Simulation summary

Task: estimate the r2SCAN result for MgHfO3 (space group Pnma).
Answer: bulk/shear modulus ratio 1.81, longitudinal elastic wave velocity (v_l) 6.51 km s⁻¹, shear wave velocity 3.68 km s⁻¹, mean sound velocity v_m 4.09 km s⁻¹, T_D 543 K and minimal lattice thermal conductivity (k_min) 1.5 W/mK